First-principles data

Crystal & Space group & Functional & Density of states N(E) averaged over approximately E$_F$ ± 0.4 eV [states/eV per atom] \\
\hline
CuAgIn12Bi2 & I4/mmm & GAM & 0.442 \\